Simulation summary

ZrTi₃N₃ (001) surface in Cm by r2SCAN → γ_surf 2.18 J/m²
KBaCu₂Sb₂ (120) surface in Pnnm by r2SCAN+rVV10 → γ_surf 0.75 J/m²
LiAlSiTe₄ (101) surface in Pm by r2SCAN+rVV10 (remark: may be polar) → γ_surf 0.41 J/m²
Cu2In3Sn in Fmm2, (001) surface by r2SCAN → γ_surf 0.59 J/m²
Ti₄Ta₂C₅ (101̄) surface in C2/m by r2SCAN → γ_surf 2.13 J/m²
Y₂Sc₄SiS₅ (001) surface in Cmmm by r2SCAN → γ_surf 0.63 J/m²
LiGa3SnP4 in P63mc, (11-21) surface by r2SCAN+rVV10 (remark: may be polar) → γ_surf 1.08 J/m²
YCu₂Zn (0001) surface in P6₃/mmc by r2SCAN → γ_surf 1.25 J/m²
YB4 in P4/mbm, (221) surface by r2SCAN → γ_surf 1.98 J/m²
BePO₂N (110) surface in Cc by r2SCAN (remark: may be polar) → γ_surf 1.74 J/m²
Ca₃Pd₂O₆ (111̄) surface in C2/c by r2SCAN → γ_surf 0.90 J/m²
CeZr₂GeO₈ (112) surface in I4̄2m by r2SCAN → γ_surf 1.30 J/m²
Hf2IrAl3 in R-3m, (02-21) surface by r2SCAN → γ_surf 1.93 J/m²
Ge₅Te₆ (100) surface in Cc by r2SCAN → γ_surf 0.16 J/m²
NpTa₃B₄O₁₆ (111) surface in C222 by r2SCAN → γ_surf 0.78 J/m²
half-Heusler YPtSb (100) surface by r2SCAN → γ_surf 1.20 J/m²
SnGeO₄ (111̄) surface in P2/c by r2SCAN → γ_surf 1.40 J/m²
Bi₃Sb₄ (101̄7) surface in R3̄m by r2SCAN+D4 → γ_surf 0.34 J/m²
Al3SiS6 in P-6, (10-11) surface by r2SCAN → γ_surf 0.36 J/m²
AcBeSi (101̄2) surface in P6₃/mmc by r2SCAN → γ_surf 1.05 J/m²
Hf₅ON₄ (310) surface in I4/m by r2SCAN → γ_surf 1.56 J/m²
Co₄Ge₃Sb₆Se₃ (112̄0) surface in R3̄, spin polarisation off by r2SCAN (remark: may be polar) → γ_surf 0.99 J/m²
Zr₆N₅ (101) surface in C2/m by r2SCAN → γ_surf 1.63 J/m²
InAl₂BiSb₂ (001) surface in P4̄m2 by r2SCAN+rVV10 → γ_surf 0.73 J/m²